Simulation summary

When orthorhombic AuCuPd2Ba4P4 (#44) is calculated with SOGGA, the D(E) averaged from about 0.4 eV below to about 0.4 eV above EF is 0.327 states/eV per atom.
When trigonal MoTiSSe3 (#156) is calculated with HSE06+D3(BJ), the bulk modulus B is 60 GPa.
We ran r²SCAN on monoclinic Zr3GeO8 (#12) and found that its electron band mass is 0.66 mₑ.
We ran GGA-PBEsol on Sr2Si2AsP3 (C2) and found that its hole effective mass (harmonic mean over directions) is 0.345 mₑ, its VRH shear modulus G is 25.24 GPa, its Hill-averaged Young's modulus is 65.82 GPa, its highest Γ-point phonon frequency of the simulation cell is 483.5 1/cm, its SrSiAs2–SrSiP2 mixing energy (I-42d endmembers as reference) is 1.906 meV atom⁻¹ and its Poisson's ratio νH in the Hill approximation is 0.304.